optB88-vdW//r²SCAN+rVV10 gives tetrakis(dimethylamido)hafnium adsorbed on a full inhibitor layer of (3-aminopropyl)triethoxysilane (bound by APTES + H* → SiC7H18NO2* + C2H6O; 1.7 per nm²) on a-HfO2 slab with 6.7 surface OH per nm² (supercell area of 1.19 nm²) (remark: not checked against measurements; one patch of a glass that a learned potential made) a molecular adsorption energy (negative if bound) of -1.19 eV. r²SCAN+rVV10 predicts that MoO2Cl2 adsorbed on a full inhibitor layer of 1,3-diisopropylimidazol-2-ylidene (bound by IiPr → C9H15N2* + ½ H2; 1.7 per nm²) on bare TiN(100) (1.78 nm² cell) (remark: not checked against measurements; its electronic state is in doubt) has a molecular adsorption energy (negative if bound) of -4.01 eV.